First-principles data

According to r²SCAN, Eu2IrPt3 (space group R-3m, #166) has a density of states within about 0.4 eV of the Fermi level of 2.467 states/eV per atom, a spin polarisation near the Fermi level of 82.88 %, a largest spin moment on one atom of 6.475 μB and an energy of mixing from EuPt2 and EuIr2 in the Fd-3m structure of 10.47 meV/atom. At the GGA-PBEsol level, a neutral As monovacancy (V_As) (site 1 of 2) in As2Nb5P4Ta (space group Cm, #8) (simulation box of 36 atoms) shows a density of states within about 0.4 eV of the Fermi level of 0.359 states/eV per atom. According to HSE06+D3(BJ), a neutral interstitial Li atom (Li_i) in Hf2Se8SnZr (space group P2/m, #10) (simulation box of 24 atoms) has a density of states within about 0.4 eV of the Fermi level of 0.142 states/eV per atom. According to HSE, a Sn dopant on a Cu site (Sn_Cu) in Cu3Ir4O12 (space group Im-3, #204) (site fraction 1/6) has a density of states within about 0.4 eV of the Fermi level of 0.320 states/eV per atom. At the r²SCAN level, a neutral Sn monovacancy (V_Sn) in CoIr2Sc3Sn3 (space group P-62m, #189) (simulation box of 27 atoms) shows a density of states within about 0.4 eV of the Fermi level of 0.478 states/eV per atom, a spin polarisation near the Fermi level of -6.41 %, a net spin moment of the cell of 1.694 μB and a largest spin moment on one atom of 0.828 μB. At the r²SCAN level, Au4Pt (space group I4/m, #87) shows a density of states within about 0.4 eV of the Fermi level of 0.327 states/eV per atom. According to HSE03, a Sc dopant on a Hf site (Sc_Hf) in HfNbZn2 (space group P4/mmm, #123) (site fraction 1/8) has a density of states within about 0.4 eV of the Fermi level of 0.487 states/eV per atom. At the rev-vdW-DF2 level, Sr2Ag4GaSn3 (space group C222) shows a density of states within about 0.4 eV of the Fermi level of 0.460 states/eV per atom. At the rev-vdW-DF2 level, a neutral Si monovacancy (V_Si) in CeNi2Si2 (space group I4/mmm, #139) (simulation box of 25 atoms) shows a density of states within about 0.4 eV of the Fermi level of 2.030 states/eV per atom. At the r²SCAN level, americium oxybromide (space group P4/nmm, #129) (remark: doubtful) shows a density of states within about 0.4 eV of the Fermi level of 0.762 states/eV per atom and a spin polarisation near the Fermi level of 100 %. At the optB88-vdW level, rock-salt tantalum monocarbide shows a density of states within about 0.4 eV of the Fermi level of 0.318 states/eV per atom. According to HSE, a Sn dopant on a Mo site (Sn_Mo) (next to 3 C and 3 N) in C2Mo3N2Ru (space group P-3m1, #164) (site fraction 1/12) (remark: doubtful: the cell isn't fully relaxed) has a density of states within about 0.4 eV of the Fermi level of 0.355 states/eV per atom.